{"compound": "wurtzite gallium nitride", "system": "K_{Ga}, charge -2", "method": "DFT-r2SCAN", "distance of the potassium atom from its nominal lattice position [Å]": 0.12}
{"compound": "cubic gallium arsenide", "system": "K_{Ga}, charge -2, K relaxed off the site", "method": "DFT-r2SCAN", "distance of the potassium atom from its nominal lattice position [Å]": 0.87}